formula	system	method	remark	result
AbBcA BaCcB-stacked bilayer In₂S₃ (α-In₂Se₃ structure) with the tetrahedral sides facing outward	out-of-plane pressure of 4 GPa, stacking labeled bottom to top, anions in uppercase	r²SCAN+rVV10	not checked against measurements; a layer's own planes slip at some shifts, so it may keep its form only by symmetry	vdW gap d_vdW (atomic plane to atomic plane) 2.559 Å; Δφ (electrostatic potential in vacuum, above minus below) 5.9 mV; interlayer shear frequency ω_S in the rigid-layer model 25.9 cm⁻¹; interlayer breathing mode frequency in the rigid-layer approximation 44.4 cm⁻¹; atom-averaged electrostatic potential of the upper layer minus that of the lower layer 4.7 mV; transferred electron density Δn (bottom layer → top layer) -1.03 ×10¹² cm⁻²
AbBcA BaCcB-stacked bilayer In₂Te₃ (α-In₂Se₃ structure) with the tetrahedral sides facing outward	stacking written from the bottom layer up, anion sites capitalized	LDA	not checked against measurements; a layer's own planes slip at some shifts, so it may keep its form only by symmetry	vdW gap d_vdW (atomic plane to atomic plane) 2.834 Å; Δφ (electrostatic potential in vacuum, above minus below) 79.6 mV; interlayer shear frequency ω_S in the rigid-layer model 13.8 cm⁻¹; interlayer breathing mode frequency in the rigid-layer approximation 22.4 cm⁻¹; atom-averaged electrostatic potential of the upper layer minus that of the lower layer 82.3 mV
bilayer of α-In2Se3-type Ga2Te3 (fourfold side down) on α-In2Se3-type Ga2Te3 (fourfold side up) in AcBbA BaAcB stacking	stacking written from the bottom layer up, anion sites capitalized	optB86b-vdW	not checked against measurements; rough, as the gap is nearly or fully closed; a layer's own planes slip at some shifts, so it may keep its form only by symmetry; sensitive to the choice of valence shells	vdW gap d_vdW (atomic plane to atomic plane) 3.435 Å
bilayer of GaSe-type GaInS2 (S-In-Ga-S from the bottom) on GaSe in AbbA BccB stacking	stacking listed bottom to top, anions in uppercase, layers strained to a common in-plane lattice constant	rev-vdW-DF2	not checked against measurements; sensitive to the choice of valence shells	vdW gap d_vdW (atomic plane to atomic plane) 3.098 Å
top-layer PtSSe (Se-Pt-S from the bottom) over bottom-layer GaS, AbbA BcA stacking	stacking listed bottom to top, anions in uppercase, layers strained to a common in-plane lattice constant	optB86b-vdW	not checked against measurements; sensitive to the choice of valence shells	vdW gap d_vdW (atomic plane to atomic plane) 3.126 Å
bilayer GaSe-structure In₂SSe in AbbA BaaB stacking with S faces meeting at the interface (Se-In-In-S below, S-In-In-Se above)	stacking written from the bottom layer up, anion sites capitalized	LDA	not checked against measurements	vdW gap d_vdW (atomic plane to atomic plane) 2.836 Å; interlayer shear frequency ω_S in the rigid-layer model 14.8 cm⁻¹; interlayer breathing mode frequency in the rigid-layer approximation 27.2 cm⁻¹
a bilayer of WSiGeN4 (N-Ge-N-W-N-Si-N from the bottom) on MoSi2N4 in AbBcBbA BaAcAaB stacking	sites lettered from the bottom, anions in capitals, strained to a common lattice	LDA	not checked against measurements	vdW gap d_vdW (atomic plane to atomic plane) 2.802 Å; Δφ (electrostatic potential in vacuum, above minus below) 623.3 mV; interlayer shear frequency ω_S in the rigid-layer model 22.5 cm⁻¹; interlayer breathing mode frequency in the rigid-layer approximation 29.2 cm⁻¹
1L-ZrS₂ on polar 1L-CuBiP₂S₆	√3×√3/1×1 supercell, twist angle 30°, polar layer strained to match, its polarization pointing toward ZrS₂, which is on its Cu side	rev-vdW-DF2	not checked against measurements	vdW gap d_vdW (atomic plane to atomic plane) 2.990 Å; electrostatic potential difference (top vacuum minus bottom vacuum) 0.250 V
top-layer HfSSe (Se-Hf-S from the bottom) over bottom-layer GaSe, AbbA BcA stacking	stacking listed bottom to top, anions in uppercase, layers strained to a common in-plane lattice constant	rev-vdW-DF2	not checked against measurements; sensitive to the choice of valence shells	vdW gap d_vdW (atomic plane to atomic plane) 3.135 Å
a bilayer of GaSe-type GaInS2 (S-In-Ga-S from the bottom) on HfSe2 in AbC AccA stacking	sites lettered from the bottom, anions in capitals, strained to a common lattice	optB86b-vdW	not checked against measurements; sensitive to the choice of valence shells	vdW gap d_vdW (atomic plane to atomic plane) 3.031 Å
a parallel bilayer of MgCl2 on GaS in AbbA BcA stacking	sites lettered from the bottom, anions in capitals, strained to a common lattice	optB86b-vdW	not checked against measurements	vdW gap d_vdW (atomic plane to atomic plane) 3.146 Å; Δφ (electrostatic potential in vacuum, above minus below) 107.9 mV; interlayer shear frequency ω_S in the rigid-layer model 17.9 cm⁻¹; interlayer breathing mode frequency in the rigid-layer approximation 38.0 cm⁻¹